compound  case  functional  remark  result
β-Si₃N₄(0001) with 6.0 NH₂/nm² and 6.0 NH/nm²  band of the N-H stretch of hydrogen-bonded NH2 bonded to Hf and Si (the higher in wavenumber of 2 such; one mode per cell) at the reacting site before the step N-H* + N-Hf(NH2)3* → (N)2Hf(NH2)2* + NH3 (earlier: HfCl4 binds at N-H and loses Cl as HCl, then NH3 replaces the grafted group's Cl with NH2, releasing HCl (three times)), 1.5 nm² cell  r2SCAN+rVV10  such values missed their lab check in r2SCAN+rVV10; rough for a hydrogen-bonded group  anharmonic vibrational frequency in the Morse approximation 3198 cm^-1
polar o-phase (Pca21) ZrO₂ (111) film with 6 layers of metal ions and vacuum on both sides  polar axis c, with 1 × (OH⁻ added on the positive face and H⁺ added on the negative face), doped with 1 Si for Zr per 46 Å² cell, dopants in the middle layers  one-shot HSE06 on r2SCAN+rVV10 orbitals and geometries  not checked against measurements  solution energy with α-cristobalite consumed and monoclinic ZrO₂ released 2.228 eV per Si
Rh(C2H4)2(acac) adsorbed on Rh(111) precovered with 6.4 CH3 per nm²  1.57 nm² cell, acac: acetylacetonate  rev-vdW-DF2  this method missed its lab check on clean surfaces  adsorption energy E_ads (negative = bound) -0.90 eV
bare monoclinic HfO2(-111)  surface Hf atom (bonded to 6 O, and to N of the adsorbate; 1.3 Å below the adsorbate-free surface's top heavy atom) beside intact adsorbed NMe3, coverage 0.76 per nm²  r2SCAN ΔSCF on r2SCAN+rVV10 geometries  its lab check passed, but had no case like this; less sure for a transition metal in a compound  EB(Hf 4f7/2) − EB(substrate Hf 4f7/2) 0.06 eV; Hf 4f7/2 initial-state shift vs. the substrate line 0.02 eV; final-state (screening) contribution to the Hf 4f7/2 binding energy shift from the substrate line 0.04 eV